HSE06 hybrid DFT gives Sn substituting for As in Ca₄As₃ (space group Pbam, #55) (4f position, fractional coordinates 0, 0.5, 0.12) (remark: further charges may be stable) an acceptor ionization energy (0/−1) of 0.15 eV and an E_CBM - E(0/−1) of 0.97 eV.